Calculated properties

Zn11Fe2O14 (P2/m) by r²SCAN+U → modulus of rigidity 46 GPa, Young's modulus (Y) 125 GPa
BNO4 (Cc), (22-1) surface by r²SCAN+rVV10 (remark: perhaps lowered by a distortion) → surface energy per unit area 0.40 J/m²
Fe3IrO6 (Ia-3) by r²SCAN+U (remark: the magnetic order is undecided) → highest magnetic moment on any atom 3.93 μB, saturation magnetic polarisation Js 0.00 T, energy by which FM order is favored over the best competing order -101.7 meV per magnetic atom
Hf2GeN4 (Imma) by DFT-r2SCAN → heat of formation -1.25 eV atom⁻¹
Ti (P6/mmm) by DFT-r2SCAN (remark: the magnetic order is undecided) → highest magnetic moment on any atom 0.46 μB, saturation magnetic polarisation Js 0.05 T, magnitude of the spin polarization at the Fermi level 9 %, energy by which FM order is favored over the best competing order -1.3 meV per magnetic atom
PbGe2O6 (P21212) by DFT-r2SCAN → bulk modulus B 205 GPa
CaAg4O3 (P63/mmc) by DFT-r2SCAN → calculated band gap 0.00 eV
Rh2VIn (Fm-3m) by DFT-r2SCAN → modulus of rigidity 70 GPa, Young's modulus (Y) 186 GPa
KNbMoO6 (Cc) by DFT-HSE06 → calculated direct band gap 4.34 eV
Co2VO5 (Pnnm) by r²SCAN+U → density 4.02 g/cm³, formation energy ΔEcp relative to the most competing phases 85 meV/atom
Sc2MnAlBi (P1) by r²SCAN+rVV10 → net spin moment 0.00 Bohr magnetons per atom
CuMgNiCoSe4 (Cmm2) by r²SCAN+rVV10 → average volume per atom 19.5 A^3/atom
LaGa3O6 (Pna21) by DFT-r2SCAN → average volume per atom 13.6 A^3/atom
Mn2FeRuO6 (Ibca) by r²SCAN+U → average volume per atom 10.8 A^3/atom
Ba2Sb2Te3 (R-3m), (01-15) surface by r²SCAN+rVV10 → surface energy per unit area 0.33 J/m²
Co3Ni2PdCu4 (P4/mmm), double counting: fixed, bands: pbesol, kelvin: 600 by PBEsol+DMFT at 600 K with a fixed double counting → minimum of the magnetic-ion character at the VBM and at the CBM (DMFT, 0 if gapless or if the gap is set by a wide band) 0.00 %